First-principles data

* rhombohedral W3Hf2 in R-3m, lattice fixed to that of Ti2W3: DFT (r2SCAN) (remark: without LO-TO splitting) highest zone-center phonon 210 cm⁻¹